hydrogen interstitial (H_i) in low-density amorphous InGaZnO$_{4}$, density 5.53 g/cc, averaged across sites by HISS (remark: a learned potential made the glass; not checked against measurements; some of its traps are shallow in r2SCAN, and may ionise in a larger cell) → charge-state transition level (+/-) under the CBM -0.21 eV, energy separation E$_{C}$ − E$_{T}$ for the +1/-1 transition, each charge state having made any downhill hop -0.24 eV